Simulation summary

* clean TiN(100), reaction [C2H3O2]* + MoF6 → F* + [C2H3O2]MoF5* at a full inhibitor layer of acetic acid (bound by AcOH → C2H3O2* + ½ H2; 5.6 per nm²), 1.78 nm² cell, gas at 10 Pa: transition-state theory on r2SCAN+rVV10 (remark: not checked against measurements; each molecule is taken to wait as the bound ion; from a constrained structure, not a true saddle; the adsorbed precursor is ionized, so this holds only at about one per cell; with estimated vibrations) log10 of the prefactor of the reaction from the adsorbed state in s⁻¹ (400 °C) 11.8, log10 of the rate constant of the reaction from the adsorbed state in s⁻¹ (400 °C) 7.1
* FeCl2(CO)3 → FeCl2(CO)2 + CO (gas phase): PBE0-D3(BJ)//ωB97X-D3(BJ) (remark: not checked against measurements; a ground state's spin is unsure) bond dissociation energy at 0 K 0.18 eV
* an N dangling bond (backed by three Ga) with Se in place of the N near the interface of Al2O3 on GaN(0001), 1.3 Å into the GaN from interface 2, the N face, (000-1), of GaN against Al2O3: HISS (remark: one site in one model; shallow levels aren't counted) stable charge across the gap of GaN 0.00 e
* wurtzite gallium(III) nitride (No. 186), nitrogen vacancy (V_N), net spin 1 μB at charge +2 and 0 μB at charge +1: HISS (remark: one charge is never the lowest (negative U); such barriers missed their lab check, and real ones can be far lower) classical capture barrier from the configuration-coordinate curves (electron capture at charge +2) 1.33 eV, Marcus capture barrier (electron capture at charge +2) 1.27 eV, classical capture barrier from the configuration-coordinate curves (hole capture at charge +1) 0.00 eV, Marcus capture barrier (hole capture at charge +1) 0.00 eV
* Al3Sc (scandium trialuminide) (No. 221), bound O–vacancy pair, with the vacancy on the Al site,, O next to 3 Al and 2 Sc, including the vacancy's formation, O taken from H2O with release of H2, removed Al referred to the pure element: r2SCAN meta-GGA (remark: not checked against measurements) solution energy (without zero-point energy) 0.60 eV, solution energy (with zero-point energy) 0.36 eV
* surface reaction AlH(CH3)2Cl_ads + Cu_ads → AlH(CH3)Cl_ads + Cu(CH3)_ads on Al-terminated θ-CuAl2(001): harmonic transition-state theory on RPBE//rev-vdW-DF2 (remark: an adsorbate has partly split; the surface itself rearranges; further bonds break past the saddle) log10 of the forward rate constant in s⁻¹ (200 °C, per site at unit coverages) 2.2, log10 of the forward rate constant in s⁻¹ (300 °C, per site at unit coverages) 3.8, log10 of the forward rate constant in s⁻¹ (400 °C, per site at unit coverages) 5.0
* amorphous HfO2 with 6.7 OH per nm², reaction O-H* + Ru(tmm)(CO)3 → O-Ru(CO)3(tmm·H)* (Ru(tmm)(CO)3 = tricarbonyl(trimethylenemethane)ruthenium) at a full inhibitor layer of butanethiol (bound by BuSH + OH* → C4H9S* + H2O; 3.3 per nm²), 1.19 nm² cell, gas at 10 Pa: transition-state theory on rev-vdW-DF2//r2SCAN+rVV10 (remark: not checked against measurements; from a constrained structure, not a true saddle; one patch of a glass that a learned potential made; the product can fall back, so it assumes a further step that takes 1 s; the true top may be higher; with estimated vibrations) log10 of the net rate per site in s⁻¹, ignoring competing reactions (150 °C) -27.7, log10 of the net rate per site in s⁻¹, ignoring competing reactions (250 °C) -25.2, log10 of the net rate per site in s⁻¹, ignoring competing reactions (350 °C) -23.4
* reaction Ru(CH3)Cp(CO)2(g) + chd(g) → Ru(s) + C6H6(g) + CpH(g) + 2 CO(g) + CH4(g), chd: 1,3-cyclohexadiene: r2SCAN+rVV10//rev-vdW-DF2 (remark: this method missed its lab check, putting depositions too far uphill) electronic reaction energy 0.97 eV, reaction free energy with each gas at 1 bar (200 °C) -1.19 eV, reaction free energy with each gas at 1 bar (300 °C) -1.60 eV, reaction free energy with each gas at 1 bar (400 °C) -2.00 eV
* bcc Mo Σ3 (111)[1-10] symmetric tilt grain boundary containing Cl solute, one solute atom per 0.69 nm²: r2SCAN meta-GGA (remark: only its sign was checked against measurements) Rice-Wang change in the work of separation per solute atom (negative if embrittling) (solute at its most stable site on either fracture surface) -4.40 eV, change in the work of separation per area (solute at its most stable site on either fracture surface) -1.02 J/m²
* bare Ir(111), O atom (bonded to S) of intact adsorbed SO2, coverage 0.98 per nm²: PBEsol ΔSCF on r2SCAN+rVV10 geometries (remark: not checked against measurements) core-level O 1s binding-energy shift (relative to O bonded to S in gaseous SO2, after adding the adsorbate-free surface's work function) -4.15 eV
* tetragonal P42/nmc HfO2 with La substituting 6.25% of the cation sites and charge-compensating vacancies on 1.56% of the O sites, clamped to the polar phase's (111) plane at +2% biaxial strain, in its own lowest orientation, one quasi-random Hf30La2O63 cell: r2SCAN+rVV10 (remark: not checked against measurements; the tetragonal cell is distorted, and is tetragonal only on average) shortest edge of the pseudocubic cell 5.122 Å, middle edge of the pseudocubic cell 5.140 Å, longest edge of the pseudocubic cell 5.219 Å
* gas-phase dissociative electron attachment e⁻ + 1-C6H12 → CH2CHCH2CH2CH2 + CH3⁻, parent molecule: 1-hexene: B2GP-PLYP-D3(BJ)//ωB97X-D3(BJ) (remark: not checked against measurements) thermochemical threshold energy at 0 K 3.72 eV
* gas-phase ion-pair formation e⁻ + SeMe2 → SeMe⁻ + CH3⁺ + e⁻: r2SCAN-D4//ωB97X-D3(BJ) (remark: not checked against measurements) thermochemical threshold energy at 0 K 10.93 eV
* bcc-Mo(110)/B1-TaN(001)/bcc-Mo(110) trilayer with 4 atomic layers of TaN, listed from the bottom up, matched at 7:5:7 surface cells, strained by up to 0.9%, each crystal's close-packed rows turned from the last one's by 9° then 9°: r2SCAN meta-GGA (remark: an idealized interface) net Bader charge per area of the lower Mo -0.4 e/nm², net Bader charge per area of the TaN 0.7 e/nm², net Bader charge per area of the upper Mo -0.4 e/nm²
* N2O adsorbed on bare Rh(111), coverage 1.01 per nm², reacted: split into N2 (on Rh) and O (on Rh), 1 N-O bond opened: vdW-DF2 (remark: the same calculation in r2SCAN+rVV10 missed its lab check; other products may be lower) reactive adsorption energy from the gas (negative if exothermic) -3.12 eV
* TiSi2 (titanium disilicide) (No. 70), self-supporting film (orientation (001), thickness 1.07 nm), with a the shortest axis and c the longest, 5 atomic layers, 300 K, current along [1-10], by projection on atomic spheres: r2SCAN meta-GGA (remark: magnetic here, unlike the bulk, perhaps spuriously; functionals differ widely on its moments) share of the ballistic conductance (layer 1 from the top, Ti/Si) 30.8 %, share of the ballistic conductance (layer 2 from the top, Ti/Si) 13.7 %, share of the ballistic conductance (layer 3 from the top, Ti/Si) 16.0 %, share of the ballistic conductance (layer 4 from the top, Ti/Si) 15.6 %, share of the ballistic conductance (layer 5 from the top, Ti/Si) 23.9 %
* BHOH(a) → BH(a) + OH(a) on the tungsten (110) surface: harmonic transition-state theory on r2SCAN+rVV10//rev-vdW-DF2 (remark: the same calculation in rev-vdW-DF2 missed its lab check on barriers) log10 of the forward rate constant in s⁻¹ (200 °C) 2.0, log10 of the forward rate constant in s⁻¹ (300 °C) 3.8, log10 of the forward rate constant in s⁻¹ (400 °C) 5.1, log10 of the backward rate constant in s⁻¹ (300 °C, per site at unit coverages) 2.0
* clean Cu(111), reaction [C5H9O2]* + Hf(NMe2)4 → NMe2* + [C5H9O2]Hf(NMe2)3* (Hf(NMe2)4 = tetrakis(dimethylamido)hafnium) at a full inhibitor layer of pivalic acid (bound by tBuCOOH → C5H9O2* + ½ H2; 3.4 per nm²), less one molecule per cell,, 1.48 nm² cell, gas at 10 Pa: transition-state theory on optB88-vdW//r2SCAN+rVV10 (remark: not checked against measurements; an unconfirmed saddle; with estimated vibrations) log10 of the rate constant of the reaction from the adsorbed state in s⁻¹ (250 °C) 0.5
* Zr(NEtMe)4 adsorbed on Si(100)-(2×1), with one Cl on each dimer atom, coverage 0.42 per nm², intact: r2SCAN+rVV10 (remark: the gap nearly closes, so it's sensitive to the cell and method) shortest nonbonded distance from adsorbate H to surface Cl 2.80 Å, largest change in Zr-N bond length on adsorption 0.018 Å, largest change in C-H bond length on adsorption 0.010 Å
* BN (boron nitride) (No. 216), Sb solute atom at an B lattice site, coherent TB on (111),, a rotation twin, charge 0: HSE06 on r2SCAN geometries (remark: not checked against measurements) segregation energy (on the site nearest the fault plane, negative if bound) -0.051 eV, segregation energy (on the lowest site near the fault, negative if bound) -0.421 eV
* wurtzite Al0.75Sc0.25N with Zn on 4.17% of the cation sites and Hf on 4.17% of the cation sites, stress-free, one quasi-random Al32Sc12Hf2Zn2N48 cell: r2SCAN meta-GGA static permittivity perpendicular to c (at fixed strain) 9.46, static permittivity along c (at fixed strain) 12.71
* amorphous In-Ga-Zn oxide (In:Ga:Zn = 10:1:1), O atom (of a hydroxyl; neighbours In at 2.24 Å (which has 5 O), In at 2.29 Å (6 O), In at 2.34 Å (6 O); H at 0.974 Å; 0.97 Å from the defect) at interstitial H (charge +1; as a hydroxyl; nearest metals In at 2.6 Å, In at 2.7 Å, In at 2.8 Å, Ga at 3.0 Å and In at 3.2 Å), 1 eV broadening, energy scale calibrated to ZnO's measured peak: LAK with a full core hole on r2SCAN geometries (remark: such values missed their lab check; a learned potential made the glass) onset of the O K-edge absorption (where the cross-section reaches 0.25 Mb) 533.51 eV, centroid of the O K-edge absorption (over 528 to 548 eV) 538.74 eV, peak energy of the O K-edge absorption (1st of 2 peaks) 535.6 eV, peak energy of the O K-edge absorption (2nd of 2 peaks) 541.6 eV
* reaction Co(Me-amd)* + O* → Co(CH3NC(CH3)NCH2)* + OH* on Co(0001), Me-amd: N,N'-dimethylacetamidinate: rev-vdW-DF2 (remark: this method missed its lab check) activation barrier from the separately adsorbed reactants 1.31 eV
* the gas-phase dissociative electron attachment e⁻ + SeI4 → SeI3⁻ + I: CCSD(T)//ωB97X-D3(BJ) (remark: not checked against measurements) thermochemical threshold energy at 0 K -3.26 eV